Calculated properties

r2SCAN on r2SCAN+rVV10 geometries predicts that a C atom (bonded to H and 2 C, and to Ru of the surface; C-C 1.44 to 1.45 Å, C-surface Ru 2.40 Å) of intact adsorbed CpH on O-precovered Ru(0001) (0.25 ML, hcp sites, 2×2) (coverage 0.99 per nm²) (remark: a bond of the surface opens) has a Bader charge of C (ground state) of -0.23 e, a Bader charge of C (with the core hole, counting its charge) of -1.21 e and an adsorbate's gain of Bader electrons with the core hole (which overstates the charge transfer) of 0.82. r2SCAN on r2SCAN+rVV10 geometries predicts that a C atom (in C8H20N2OTa; bonded to 3 H and C; one of 5 alike) of the adsorbed product of the step O-Ta(NtBu)(NEt2)2* + H2O → O-Ta(NtBu)(NEt2)(OH)* + HNEt2 (earlier: Ta(NtBu)(NEt2)3 binds at O-H and loses NEt2 as HNEt2) on hydroxyl-terminated hexagonal La2O3(0001) with a surface OH density of 10.0 nm⁻² (coverage 0.83 per nm²) (remark: one of several forms of this termination; the surface is metastable, as it has a lower form; the product may have lower forms; a little less sure, as it converged slowly) has a Bader charge of C (with the core hole, counting its charge) of -1.11 e and an adsorbate's gain of Bader electrons with the core hole (which overstates the charge transfer) of 0.11. r2SCAN on r2SCAN+rVV10 geometries predicts that a C atom (bonded to H and 2 C) of intact adsorbed Ir(acac)3 on bare Ir(111) surface (coverage 0.63 per nm²) has a Bader charge of C (ground state) of 0.10 e. r2SCAN on r2SCAN+rVV10 geometries gives a C atom (bonded to 3 H and O) of intact adsorbed MeOH on AlN(0001), with three F for every four top Al atoms (coverage 1.00 per nm²) (remark: the slab has an unscreened polarization field; a bond of the surface opens) a Bader charge of C (ground state) of 0.40 e, a Bader charge of C (with the core hole, counting its charge) of -0.59 e and an adsorbate's gain of Bader electrons with the core hole (which overstates the charge transfer) of 0.12. r2SCAN on r2SCAN+rVV10 geometries gives a C atom (in C10H8Mg; bonded to H, 2 C and Mg; one of 5 alike) of reacted MgCp2 (split into C10H8Mg (on Ta) and 2 × H (on Ta)) on bare Ta(110) surface (coverage 0.81 per nm²) (remark: other products may be lower) a Bader charge of C (ground state) of -0.34 e, a Bader charge of C (with the core hole, counting its charge) of -1.32 e, an adsorbate's gain of Bader electrons with the core hole (which overstates the charge transfer) of 0.73 and a range of the initial-state C 1s shifts over the like atoms (highest less lowest) of 0.61 eV. r2SCAN on r2SCAN+rVV10 geometries predicts that a C atom (in C16H40N4Ta, which has no bond to the surface; bonded to 2 H, N and C; one of 6 alike) of reacted Ta(NtBu)(NEt2)3 (turned into C16H40N4Ta (with H from the slab, with no bond to the surface)) on β-Si3N4(0001) with 6.0 OH and 6.0 NH per nm² (coverage 0.67 per nm²) (remark: the surface is metastable, as it has a lower form; other products may be lower) has a Bader charge of C (ground state) of 0.41 e, a Bader charge of C (with the core hole, counting its charge) of -0.71 e, an adsorbate's gain of Bader electrons with the core hole (which overstates the charge transfer) of 0.05 and a range of the initial-state C 1s shifts over the like atoms (highest less lowest) of 0.24 eV. r2SCAN on r2SCAN+rVV10 geometries predicts that a C atom (in C7H5CoO2; bonded to O and Co) of reacted CoCp(CO)2 (turned into C7H7CoNO2 (with NH2 from the slab, on Hf)) on aminated (001) surface of monoclinic HfO2 with 3.8 bridging NH2 and 3.8 bridging OH groups per nm² (coverage 0.95 per nm²) (remark: the surface is metastable, as it has a lower form; other products may be lower) has a Bader charge of C (ground state) of 0.82 e. r2SCAN on r2SCAN+rVV10 geometries predicts that a C atom (bonded to 2 H, C and Al; one of 3 alike) of intact adsorbed AlEt3 on dried amorphous SiO2, with strained, exposed Si and 1.4 free OH per nm² (coverage 0.69 per nm²) (remark: one small patch, and a learned potential made the glass; the surface is metastable, as it has a lower form; at best metastable, as a reacted form is lower) has a Bader charge of C (ground state) of -0.64 e, a Bader charge of C (with the core hole, counting its charge) of -1.28 e, an adsorbate's gain of Bader electrons with the core hole (which overstates the charge transfer) of 0.06 and a range of the initial-state C 1s shifts over the like atoms (highest less lowest) of 0.38 eV. r2SCAN on r2SCAN+rVV10 geometries gives a C atom (in C10H14CuO4; bonded to 3 H and C; one of 4 alike) of the adsorbed product of the step Cu(acac)2 → Cu(acac)* + acac* on bare Cu(111) surface (coverage 1.14 per nm²) (remark: the product may have lower forms; the hole is probably overscreened in this small cell) a Bader charge of C (with the core hole, counting its charge) of -1.10 e and an adsorbate's gain of Bader electrons with the core hole (which overstates the charge transfer) of 0.62. r2SCAN on r2SCAN+rVV10 geometries gives a C atom (in C12H29N3Ta; bonded to N and 3 C) of the adsorbed product of the step O-H* + Ta(NtBu)(NEt2)3 → O-Ta(NtBu)(NEt2)2* + HNEt2 on hydroxylated α-Al2O3(0001) surface with 15.3 bridging OH groups per nm² (coverage 0.73 per nm²) (remark: the product may have lower forms) a Bader charge of C (ground state) of 0.49 e, a Bader charge of C (with the core hole, counting its charge) of -0.64 e and an adsorbate's gain of Bader electrons with the core hole (which overstates the charge transfer) of 0.14. r2SCAN on r2SCAN+rVV10 geometries predicts that a C atom (in C6H14N; bonded to H, N and 2 C; one of 2 alike) of the adsorbed product of the step SiH3(NiPr2) → SiH3* + NiPr2* on bare Al(111) surface (coverage 0.91 per nm²) (remark: the product may have lower forms) has a Bader charge of C (ground state) of 0.41 e, a Bader charge of C (with the core hole, counting its charge) of -0.69 e, an adsorbate's gain of Bader electrons with the core hole (which overstates the charge transfer) of 0.42 and a range of the initial-state C 1s shifts over the like atoms (highest less lowest) of 0.17 eV. r2SCAN on r2SCAN+rVV10 geometries predicts that a C atom (in a molecule with no bond to the surface; bonded to 3 H and Pt; one of 3 alike) of intact adsorbed Pt(MeCp)Me3 on NiAl(110) (clean surface) (coverage 1.08 per nm²) has a Bader charge of C (ground state) of -0.09 e. r2SCAN on r2SCAN+rVV10 geometries predicts that a C atom (bonded to 3 C) of intact adsorbed Pt(MeCp)Me3 on bare GaAs(110) (coverage 0.74 per nm²) (remark: partly dissociated, with a bond stretched by over 18%) has a Bader charge of C (ground state) of -0.04 e, a Bader charge of C (with the core hole, counting its charge) of -1.21 e and an adsorbate's gain of Bader electrons with the core hole (which overstates the charge transfer) of 0.27.